DFT results

| compound | symmetry | system | theory | remark | result |
|---|---|---|---|---|---|
| La1 Ni7 Y1 | R3m | - | DFT (PBEsol) | - | net magnetic moment 0.12 μB/atom |
| Ag2 Cu3 Ir1 Ni6 | Immm | - | PET-OMat-S (machine-learned potential) | - | shear modulus (Hill average) 56.56 GPa; Young's modulus (Hill average) 152.3 GPa; highest zone-centre vibration of the computed cell 257.3 cm⁻¹; energy of mixing from IrNi6Cu5 and IrNi6Ag5 in the Immm structure 49.34 meV/atom; Poisson's ratio (Hill average) 0.347; longitudinal speed of sound in a polycrystal 4.786 km/s |
| RbZnAuTe2 | Cmme | - | DFT (PBEsol) | doubtful | mean electron effective mass 0.28 m_e |
| Pb3SnS4 | P21/m | (010) surface, 10.3 Å film | DFT (LDA) | doubtful: it includes the strain energy of another functional's geometry | surface energy 0.49 J/m2 |